transition-state theory on optB88-vdW//r2SCAN+rVV10 run on W(110) (clean surface), reaction [C4H9S]* + Zr(NMe2)4 → NMe2* + [C4H9S]Zr(NMe2)3 (Zr(NMe2)4 = tetrakis(dimethylamido)zirconium) at a full inhibitor layer of butanethiol (bound by BuSH → C4H9S* + ½ H2; 6.1 per nm²), 1.48 nm² periodic slab, gas held at 10 Pa (remark: not checked against measurements; an inhibitor lifts off the surface, over an unknown barrier; from a constrained structure, not a true saddle; with estimated vibrations) finished: log10(k/s⁻¹) from the adsorbed state at 250 °C = -66.1